With DD-PBE0 on HSE06 geometries, we obtain for a complex of manganese incorporated on the gallium sublattice and beryllium incorporated on the gallium sublattice (Mn_Ga–Be_Ga) in gallium nitride (charge +1, spin 1, about Cs symmetry, nucleus: Ga with 4 N at 1.92 to 2.04 Å, 3.19 Å from the atom with the most spin, mean of 2 alike) (remark: the isotropic part lacks core polarization) an isotropic hf interaction constant a of ⁶⁹Ga of 28.1 MHz and a ⁶⁹Ga anisotropic hyperfine parameter b (A∥ = a + 2b) of 2.44 MHz.